## Y4Rh3Au in P4/mmm
r2SCAN results
nearest neighbours (Y–Rh): 2.95 Å
nearest neighbours (Y–Au): 3.10 Å

## C4H12Cl3CuN2 in C2/c, monoclinic
r2SCAN+rVV10 results
nearest neighbours (N–H): 1.03 Å
nearest neighbours (H–C): 1.09 Å
nearest neighbours (H–Cl): 2.13 Å
nearest neighbours (Cu–Cl): 2.17 Å

## K3FeAs2O6 in P-3m1, trigonal
r2SCAN+U results
nearest neighbours (As–O): 1.76 Å
nearest neighbours (Fe–O): 2.05 Å
nearest neighbours (K–O): 2.77 Å

## Sc6Sb5Se in C2/m, monoclinic
r2SCAN results
nearest neighbours (Sc–Se): 2.85 Å
nearest neighbours (Sc–Sb): 2.91 Å

## Cs2RuCl5F in I4mm, tetragonal
r2SCAN+rVV10 results
nearest neighbours (Ru–F): 1.90 Å
nearest neighbours (Ru–Cl): 2.30 Å
nearest neighbours (Cs–Cl): 3.54 Å

## Cu2PdGa in P4/mmm, tetragonal
r2SCAN results
nearest neighbours (Cu–Cu): 2.61 Å
nearest neighbours (Pd–Ga): 2.61 Å

## Ce2ScB6C3 in P6/mmm
r2SCAN results
nearest neighbours (B–C): 1.49 Å
nearest neighbours (Sc–B): 2.52 Å
nearest neighbours (Ce–C): 2.59 Å

## Na2SrZn2S4 in C2/m, monoclinic
r2SCAN results
nearest neighbours (Zn–S): 2.28 Å
nearest neighbours (Na–S): 2.78 Å
nearest neighbours (Sr–S): 2.93 Å

## C10H10Cl2N6O in P-1, triclinic
r2SCAN+rVV10 results
nearest neighbours (H–N): 1.02 Å
nearest neighbours (C–H): 1.08 Å
nearest neighbours (C–O): 1.24 Å
nearest neighbours (N–N): 1.30 Å
nearest neighbours (C–N): 1.34 Å
nearest neighbours (C–C): 1.38 Å

## C10H10CuN4O6 in P21/c, monoclinic
r2SCAN+rVV10 results
nearest neighbours (O–H): 0.97 Å
nearest neighbours (C–H): 1.08 Å
nearest neighbours (C–O): 1.24 Å
nearest neighbours (N–N): 1.32 Å
nearest neighbours (C–N): 1.33 Å
nearest neighbours (Cu–N): 1.95 Å

## Sr3Ag7Ge4 in C2/m, monoclinic
r2SCAN results
nearest neighbours (Ag–Ge): 2.64 Å
nearest neighbours (Sr–Ge): 3.21 Å

## La2Ni3 in Cmce, orthorhombic
r2SCAN results
nearest neighbours (Ni–Ni): 2.48 Å
nearest neighbours (La–Ni): 2.92 Å

## CsSmS2 in P63/mmc
r2SCAN+rVV10 results
nearest neighbours (Sm–S): 2.82 Å
nearest neighbours (Cs–S): 3.47 Å

## BaCaPt2 in P-6m2, hexagonal
r2SCAN results
nearest neighbours (Pt–Pt): 2.66 Å
nearest neighbours (Ca–Pt): 3.08 Å
nearest neighbours (Ba–Pt): 3.11 Å

## Au2In2Ga in P21/m, monoclinic
r2SCAN results
nearest neighbours (Au–Ga): 2.66 Å
nearest neighbours (Au–In): 2.71 Å

## C4H3N3O4Zn in Pca21
r2SCAN+rVV10 results
nearest neighbours (C–H): 1.08 Å
nearest neighbours (O–N): 1.23 Å
nearest neighbours (C–O): 1.26 Å
nearest neighbours (C–N): 1.34 Å
nearest neighbours (Zn–O): 1.95 Å